Simulation summary

Cu [Fm3̄m], substitutional Ti-Cl pair (both on Cu sites), 108-site supercell
functional: r2SCAN
remark: not checked against measurements; only an order of magnitude, with no vibrational entropy
log₁₀ K_eq for the pairing reaction X + Y ⇌ XY at 100 °C (dilute limit, concentrations normalized per host atom): 4.4
log₁₀ K_eq for the pairing reaction X + Y ⇌ XY at 400 °C (dilute limit, concentrations normalized per host atom): 2.9